DFT results

* BaOs₂O₆ (space group I4₁22): DFT-r2SCAN calculated bandgap 0.54 eV
* AgAlS2 (space group Cmmm): DFT-HSE06 formation energy per atom -0.87 eV atom⁻¹